- gaseous MoO2Cl: ωB97M-V//PBE0-D3(BJ) ground-state 2S+1 2
- migration of Ge atoms along the symmetric Σ7 [-111] tilt grain boundary on the (321) plane in fcc Au: PBEsol (remark: the same calculation in r2SCAN missed its lab check; may depend on the cell's width) activation energy difference relative to bulk diffusion, along the easiest direction -0.08 eV, lowest grain-boundary diffusion activation energy relative to bulk, including the segregation energy -0.70 eV
- Ir(111) (clean surface), C atom (in C2H6N; bonded to 3 H and N; one of 2 alike) of reacted Sn(NMe2)4 (split into C6H18N3Sn (on Ir) and C2H6N (on Ir)), surface coverage 0.98 nm⁻²: r2SCAN ΔSCF on r2SCAN+rVV10 geometries (remark: its lab check passed, but had no case like this; other products may be lower) Fermi-referenced C 1s XPS binding energy calibrated to a single measured peak 284.98 eV
- atomic F on the mixed Al/Co-terminated CoAl(110) surface: rev-vdW-DF2 (remark: this method missed its lab check) adsorption energy, with more negative values meaning stronger binding -4.75 eV, formation energy w.r.t. HF(g) + H2(g) -0.86 eV
- zinc-blende Si0.5Ge0.5, Cu interstitial (Cu_i), an ordered alloy, charge 0, spin 1/2, about Td symmetry, nucleus: Ge with 4 Si at 2.40 to 2.41 Å, 4.86 Å from the atom with the most spin, mean of 4 alike: HSE06 (remark: probably depends on the cell's size) Voronoi spin population of the atom 0.024 electrons, s contribution to the site's PAW-sphere spin magnetisation 0.009 electrons, p-projected spin magnetization within the atom's PAW sphere 0.008 electrons
- non-crystalline In–Ga–Zn oxide with [In]:[Ga]:[Zn] = 4:1:1, Ga atom (bonded to 4 O; 2.67 Å from the defect) at interstitial H (charge -1; as a hydroxyl; nearest metals Zn at 2.2 Å, In at 2.4 Å, In at 2.6 Å, Ga at 2.7 Å and Zn at 3.2 Å): HSE06 on r2SCAN geometries (remark: such values missed their lab check; a learned potential made the glass; the structure isn't a minimum in HSE06; metals trap two of the electrons, and in HSE06 such forms are almost never as stable as charge +1; includes a lasting rearrangement of the glass) NQCC C_Q for Ga-71 -13.0 MHz
- gaseous Zn(O2CH), name: (formato)zinc: binary-encounter-Bethe (BEB) theory on Hartree-Fock orbitals with an ωB97M-V threshold (remark: not checked against measurements) k_ion (Maxwellian electrons, k_BT = 2 eV) 2.4e-16 m³/s, k_ion (Maxwellian electrons, k_BT = 3 eV) 1.6e-15 m³/s, k_ion (Maxwellian electrons, k_BT = 5 eV) 8.8e-15 m³/s, k_ion (Maxwellian electrons, k_BT = 10 eV) 4.4e-14 m³/s
- the gas-phase dissociation TiCpH2 → TiCpH + H: B2GP-PLYP-D3(BJ)//ωB97X-D3(BJ) (remark: not checked against measurements) bond dissociation energy D_0 2.37 eV
- the reaction CH3NC(CH3)NCH* → CH3NC(CH3)NC* + H* on Co/Si-terminated CoSi(100): optB88-vdW//rev-vdW-DF2 (remark: not checked against measurements) reaction energy for separately adsorbed reactants and products 0.56 eV
- OH-terminated α-Al2O3(0001) with a bridging-OH coverage of 15.3 per nm², reaction O-H* + (O)2MoF4* → (O)3MoF3* + HF (later ligand exchange; following O-H* + MoF6 → O-MoF5* + HF and then O-H* + O-MoF5* → (O)2MoF4* + HF; the grafted Mo is bonded to two O and one OH of the surface), 1.37 nm² surface cell: r2SCAN+rVV10 ZPE correction to E_a -0.12 eV, zero-point vibrational energy (ZPVE) correction to the reaction energy for forming the separated products -0.13 eV
- CuAl2 (copper dialuminide) [I4/mcm, #140], randomly distributed N interstitials, defect-to-lattice-site ratio 6.2:100: r2SCAN on PBEsol geometries rough proportion of the projected density of states (PDOS) at the Fermi energy due to copper 54 %, rough proportion of the projected density of states (PDOS) at the Fermi energy due to aluminum 41 %, rough proportion of the projected density of states (PDOS) at the Fermi energy due to nitrogen 6 %
- gas-phase dissociative ionization e⁻ + GaMe(NMe3) → Ga(NMe3) + CH3⁺ + 2 e⁻: ωB97M-V//ωB97X-D3(BJ) (remark: not checked against measurements) 0 K thermochemical threshold energy 12.42 eV
- TiN(111) having a complete layer of O at the next N positions with H on one O in three, as against amorphous SiO2 with 4.1 OH/nm², initial uptake of bis(cyclopentadienyl)ruthenium with no inhibitor, precursor partial pressure 10 Pa: transition-state theory on optB88-vdW//r2SCAN+rVV10 (no better than guessing on published processes) (remark: r2SCAN+rVV10 missed its lab check on sticking probabilities; first steps on ideal surfaces, not a film's selectivity; one patch of a glass that a learned potential made; the slab has a lower form; this approach missed its lab check on selectivity; uptake on oxidised TiN may be too low) orders of magnitude in uptake-rate ratio, oxidized TiN over SiO2, at 150 °C -3.8, orders of magnitude in uptake-rate ratio, oxidized TiN over SiO2, at 250 °C -3.9, orders of magnitude in uptake-rate ratio, oxidized TiN over SiO2, at 350 °C -3.9
- amorphous InGaZnO4 (6.9 OH/nm²), etch step *In + *OH + HF(g) + HF(g) → *In-F + HF(g) + H2O(g) (HF turning OH into H2O, with a second HF as the proton's relay, with its F going to In), 1.16 nm² surface cell: HSE06-D3(BJ)//r2SCAN+rVV10 (remark: not checked against measurements; a higher saddle may lie on the way; one patch of a glass that a learned potential made; the saddle covers only a later part of the step; the saddle covers only part of the step; the surface is metastable, as it has a lower form) E_TS − E_products(ads) 0.05 eV
- Ba1 Ni2 P4 [I4/mmm, #139], r2SCAN lattice parameters and atomic positions: r2SCAN with spin–orbit coupling ⟨v_F⟩ 5.15 ×10⁵ m/s
- wurtzite AlN with Ca on 2.08% of the cation sites and O on 2.08% of the anion sites, stress-free, one quasi-random Al47CaN47O cell: r2SCAN (remark: the same calculation in r2SCAN+rVV10 missed its lab check) electromechanical coupling coefficient k_t² 7.0 %
- 4H-SiC slab with SiO2-covered polar surfaces, O atom (bonded to 1 H at 0.96 Å and 1 Si at 1.60 Å with an angle of 120°; 3.9 Å from the defect's centre; 3.4 Å into the amorphous SiO2 from the interface at the Si face (0001) of 4H-SiC) at interstitial H (charge -1; 4.7 Å into the amorphous SiO2 from the interface at the C face (000-1) of 4H-SiC) in a stack: PBEsol ΔSCF on HSE06 geometries (remark: atoms' shifts narrowly missed their lab check; one small model of the interface) O 1s core-level shift relative to the same atom in the defect-free structure -0.56 eV, O 1s core-level shift in the initial-state approximation, with respect to the same atom in the absence of the defect -0.59 eV, final-state contribution to the O 1s core-level shift relative to the same atom without the defect 0.03 eV
- second transition state in the aqueous cleavage of the Si-Cl bond of SiCl2(OH)-Cl by F⁻, 3 further explicit waters, etchant at 1 mol/L, associative path; at this point: Si-Cl breaks: B3LYP-D4/C-PCM Si(central)–Cl(leaving) bond length 2.510 angstrom, imag. freq. (abs. value) 73 1/cm
- gaseous Te(tBu), name: (tert-butyl)tellurium: binary-encounter-Bethe (BEB) theory on Hartree-Fock orbitals with an ωB97M-V threshold (remark: not checked against measurements) maximum total EI cross section 15.9 Å², peak position of the electron-impact ionization cross section 65 eV
- gaseous B(O)H, name: hydridooxoboron: ωB97M-V//ωB97X-D3(BJ) O 2p component of the MO emptied upon vertical ionization 77 %, B 2p component of the MO emptied upon vertical ionization 19 %, √⟨r²⟩ of the orbital emptied upon vertical ionization 0.9 angstrom
- Al(CH3CH(CH2)CH3)2Cp adsorbed on Al/Rh-terminated RhAl(110): optB88-vdW//rev-vdW-DF2 (remark: the same calculation in rev-vdW-DF2 missed its lab check on binding energies; some starts fell apart, so it may be short-lived) harmonic-oscillator adsorption free energy at 10 Pa, 200 °C -0.95 eV, harmonic-oscillator adsorption free energy at 10 Pa, 300 °C -0.62 eV, harmonic-oscillator adsorption free energy at 10 Pa, 400 °C -0.29 eV
- the gas-phase reaction VO(OH)3 → VO(OH)2 + OH: a collision-limit estimate on CCSD(T)//PBE0-D3(BJ) (remark: not checked against measurements) log10 of the upper limit to the high-pressure-limit rate constant (s⁻¹) at 200 °C -25.4, log10 of the upper limit to the high-pressure-limit rate constant (s⁻¹) at 300 °C -17.8, log10 of the upper limit to the high-pressure-limit rate constant (s⁻¹) at 400 °C -12.4
- amorphous Si3N4, surface groups: 4.3 NH2/nm² + 4.3 NH/nm², reaction N-H* + Hf(NMe2)4 → N-Hf(NMe2)3* + HNMe2 (Hf(NMe2)4 = tetrakis(dimethylamido)hafnium) at a full inhibitor layer of HCOOH (bound by HCOOH + NH2* → CHO2* + NH3; 4.3 per nm²), less one molecule per cell,, 1.16 nm² supercell, gas pressure 10 Pa: transition-state theory on ωB97M-V//r2SCAN+rVV10 (remark: not checked against measurements; an unconfirmed saddle; its edge-sharing tetrahedra may be unusually reactive; one patch of a glass that a learned potential made; the slab has a lower form; with estimated vibrations) Arrhenius activation energy at 250 °C, relative to the adsorbed state 0.67 eV, log10 of the rate constant from the adsorbed state in s⁻¹ at 250 °C 6.6, log10 of the backward rate constant (s⁻¹) at 250 °C 7.9, log10 γ (γ = reaction probability per collision) at 250 °C -4.9
- N vacancy near the Si3N4/polar-GaN interfaces, interface 1, GaN (0001) (Ga face)/amorphous Si3N4, d = 1.2 Å into the Si3N4, site bonded to 1 Ga + 2 Si atoms: HSE06 (remark: one site in one model; this method missed its lab check) A_iso(29Si) of the atom with the highest spin population, q = 0 -605.1 MHz
- H_i near the SiO2/Si0.75Ge0.25(001) interface, Si0.75Ge0.25 coherently strained to Si, 2.0 Å into the amorphous SiO2 from interface 2, bonded to 1 O at charge +1, bonded to 1 H at charge -1, Fermi level at the VBM of Si0.75Ge0.25, against H2 molecules: r2SCAN (remark: one site in one model; the defect moves or rebonds away from this site; its depth differs with its charge; not checked against measurements) formation energy, charge state -1 1.63 eV
- AuAl2 (purple gold) [Fm-3m, #225], (100) cleavage, fluorite-type structure, with a stepped cut in a cell of 4.25 × 8.49 Å: RPBE on rescaled r2SCAN geometries (remark: not checked against measurements) Griffith work of fracture after relaxation (both fracture surfaces together, lowest-energy structure identified by r2SCAN) 2.36 J/m²
- O interstitial in amorphous Ga-Zn-O (Ga:Zn = 1:5), site hosting a peroxo group at defect charge 0, one O neighboring Ga at 1.94 Å and Zn at 2.05 and 2.23 Å, its partner Zn at 1.97 and 2.14 Å, Fermi level at the bottom of the conduction band, with respect to 1/2 O2: r2SCAN (remark: a learned potential made the glass; not checked against measurements, and a related check on crystals missed; a single hole may be bound too weakly; one site in one model; a lower form of another sort isn't counted) formation energy of the defect in the -1 charge state 0.01 eV
- the bcc Mo(110) / 7 atomic planes of hcp Ti(0001) / bcc Mo(110) junction, listed from the bottom up, matched at 15:14:15 surface cells, strained by up to 0.9%, close-packed rows parallel: RPBE (remark: the same calculation in r2SCAN missed its lab check; an idealized interface) thermodynamic work of adhesion, Ti/upper Mo interface 4.27 J/m²
- amorphous In-Ga oxide (In:Ga = 2:1), O atom (of those within 4 Å) whose 1s level changes most at an O vacancy holding one H (charge +1): r2SCAN ΔSCF (remark: not checked against measurements; a learned potential made the glass; without the cell's charged background, about 0.2 eV higher per unit of positive charge; some sites include a lasting rearrangement of the glass) average O 1s binding energy shift of 5 sites with respect to the O average in the defect-free film 0.10 eV, O 1s chemical shift with respect to the average O 1s binding energy in the defect-free film, lowest of 5 sites -0.58 eV, highest O 1s core-level shift among 5 sites, relative to the mean O 1s binding energy of the defect-free film 0.48 eV
- B4 Nb3 [Immm, #71], r2SCAN-optimized geometry with lattice parameters a < b < c: r2SCAN + Boltzmann transport with a constant mean free path (remark: this method missed its lab check) apparent carrier density 1/(e·abs(⟨R_H⟩)) at 295 K 4.76 ×10²² cm⁻³, μ_Hall/ℓ (T = 295 K, MFP ℓ in nm) 1.25 cm²/(V s)
- the aqueous cleavage of the Si-O bond of Si(OH)3-OSi(OH)F2 (a cluster model of SiO2) by acid hydrolysis with H3O⁺, 3 further explicit waters, etchant at 1 mol/L, associative path: LC-ωPBE-D3(BJ)/SMD//B3LYP-D4 (remark: this method missed its lab check; the change with temperature is unreliable; probably too high, as the hydronium must stay beside the bond) log₁₀(k_TST/s⁻¹) per bond (80 °C, [etchant] = 1 M) -1.7, log₁₀(k_TST/s⁻¹) per bond (160 °C, [etchant] = 1 M) -0.8
- OH-terminated amorphous HfO2 (6.7 OH nm⁻²), reaction O-H* + MoO2Br2 → O-MoO2Br* + HBr, 1.19 nm² supercell: ωB97M-V//r2SCAN+rVV10 (remark: r2SCAN+rVV10 missed its lab check on barriers; one patch of a glass that a learned potential made) barrier height measured from the adsorbed state 1.07 eV, energy of the transition state with respect to the separated reactants -0.98 eV